{"formula": "ordered In1.5Al0.5BN3", "sg": "#8", "case": "pressure: 5 GPa", "xc": "DFT (r2SCAN)", "electron effective mass [m_e]": 0.25}
{"formula": "alpha-Bi2SeO5", "case": "biaxial ε_∥ = -3%, (100) plane", "xc": "r²SCAN+D3(BJ)", "electron effective mass [m_e]": 0.69}
{"formula": "ordered PbHf0.5Zr0.5O3", "sg": "#107", "case": "biaxial ε_∥ = -1%, (110) plane", "xc": "DFT (PBEsol)", "electron effective mass [m_e]": 0.31}
{"formula": "Li2TaNbO6", "sg": "R-3", "case": "+2% biaxial strain in the (0001) plane, other dimensions held", "xc": "DFT (PBEsol)", "electron effective mass [m_e]": 0.58}
{"formula": "Sb2O3", "sg": "Fdd2", "xc": "PBEsol+D3", "remark": "doubtful: it relaxed to a cell whose proportions differ from the given one's by over 8%", "electron effective mass [m_e]": 0.72}
{"formula": "Cd3SeTe2", "sg": "#44", "case": "shear strain of +1.2% between the [010] and [100] directions", "xc": "DFT (PBEsol)", "electron effective mass [m_e]": 0.05}
{"formula": "YScAlN3", "sg": "P3m1", "xc": "DFT (PBEsol)", "remark": "doubtful: the gap is so narrow that the bands may be inverted", "electron effective mass [m_e]": 0.26}
{"formula": "InNbO4", "sg": "Cmmm", "case": "+2% biaxial strain in the (001) plane, other dimensions held", "xc": "DFT (PBEsol)", "electron effective mass [m_e]": 0.55}
{"formula": "AlN", "case": "uniaxial [0001] strain of +1%", "xc": "DFT (PBEsol)", "electron effective mass [m_e]": 0.30}
{"formula": "CaCl2-type CaBr2", "xc": "vdW-DF-cx", "electron effective mass [m_e]": 0.81}
{"formula": "α-quartz GeO2", "sg": "#154", "case": "biaxial ε_∥ = +1.5%, (11-20) plane", "xc": "GLLB-SC", "electron effective mass [m_e]": 0.48}
{"formula": "Sr2HfPbO6", "sg": "#225", "xc": "DFT (PBEsol)", "electron effective mass [m_e]": 0.32}
{"formula": "ordered YSc0.5In0.5N2", "sg": "#119", "xc": "DFT (PBEsol)", "electron effective mass [m_e]": 0.29}
{"formula": "Ba3ZrTi2O9", "sg": "#25", "case": "pressure: 5 GPa", "xc": "PW91", "electron effective mass [m_e]": 0.72}
{"formula": "Ba3ZrSn2O9", "sg": "#123", "xc": "DFT (PBEsol)", "electron effective mass [m_e]": 0.26}
{"formula": "InGa3Te4", "sg": "P3m1", "xc": "PBE+D3(BJ)", "remark": "doubtful: the gap is so narrow that the bands may be inverted", "electron effective mass [m_e]": 0.35}